Simulation summary

orthorhombic Mo$_3$WSi$_8$ (C222, orthorhombic); r²SCAN; bulk modulus B$_0$ 225 GPa
monoclinic Mn$_2$Cd$_3$O$_5$ (C2/m, monoclinic); r2SCAN+U; formation energy -1.56 eV per atom